DFT results

| compound | system | functional | remark | zinc-67 quadrupolar coupling C_Q [MHz] |
|---|---|---|---|---|
| amorphous 1:3:2 indium-gallium-zinc oxide | Zn atom (bonded to 4 O; 3.93 Å from the defect) at interstitial H (charge -1; as H on metal; nearest metals Zn at 1.7 Å, Zn at 1.7 Å, Ga at 2.8 Å, Ga at 3.0 Å and Ga at 3.4 Å) | LAK on r²SCAN geometries | such values missed their lab check; a learned potential made the glass; usually not the lowest form at this charge | 16.8 |
| InGaZnO4 in the amorphous state | Zn atom (bonded to 4 O; 3.92 Å from the defect) at interstitial H (charge +1; as a hydroxyl; nearest metals Zn at 2.3 Å, Zn at 2.3 Å, Zn at 2.5 Å, In at 2.6 Å and Ga at 2.9 Å) | HSE06 on r²SCAN geometries | such values missed their lab check; a learned potential made the glass | 24.2 |